Computed values

[DFT-r2SCAN] tetragonal Co2Mn (#139): average partial charge on manganese by Bader partitioning = 0.45 e, average partial charge on cobalt by Bader partitioning = -0.22 e